Calculated properties

| Crystal | Theory | Remark | ΔE_elec of reaction [eV] | Free energy of reaction, ΔG_r, at 200 °C and a partial pressure of 1 bar for each gas [eV] | Free energy of reaction, ΔG_r, at 300 °C and a partial pressure of 1 bar for each gas [eV] | Free energy of reaction, ΔG_r, at 400 °C and a partial pressure of 1 bar for each gas [eV] |
|---|---|---|---|---|---|---|
| overall reaction MoCl5(g) + (5/2) HCHO(g) = Mo(s) + (5/2) CO(g) + 5 HCl(g) | r2SCAN+rVV10//rev-vdW-DF2 | this method missed its lab check, putting depositions too far uphill | 1.92 | -1.00 | -1.52 | -2.04 |
| reaction TiBr4(g) + 7/4 N2H4(g) → TiN(s) + 3/4 N2(g) + 4 HBr(g) + NH3(g) | optB88-vdW//rev-vdW-DF2 | this method missed its lab check, putting depositions too far uphill | -0.07 | -2.46 | -2.84 | -3.21 |
| reaction Ru(PF3)5(g) + 5 (CH3)3CNH2(g) → Ru(s) + 5 CH3CCH(g) + 5 HCN(g) + 5 PH3(g) + 15 HF(g) | rev-vdW-DF2 | this method missed its lab check, putting depositions too far uphill | 36.53 | 15.66 | 11.93 | 8.21 |
| reaction MoOCl4(g) + 6 Si2Cl6(g) + H2(g) → MoSi2(s) + 10 SiCl4(g) + H2O(g) | rev-vdW-DF2 | this method missed its lab check, putting depositions too far uphill | -4.10 | -5.51 | -5.79 | -6.05 |